r2SCAN ΔSCF on r2SCAN+rVV10 geometries run on amorphous HfO2 with 6.7 F per nm², surface Hf atom (bonded to 5 F and O, and to O of the adsorbate; 1.8 Å below the adsorbate-free surface's top heavy atom) beside intact adsorbed H2O2, coverage 0.84 per nm² (remark: its lab check passed, but had no case like this; one small patch, and a learned potential made the glass; the surface is metastable, as it has a lower form; a bond of the surface opens; less sure for a transition metal in a compound) finished: Hf 4f7/2 binding energy shift relative to the substrate peak = 1.45 eV, initial-state contribution to the Hf 4f7/2 core-level shift relative to the substrate peak = 0.81 eV, relaxation contribution to the Hf 4f7/2 chemical shift with respect to the substrate peak = 0.64 eV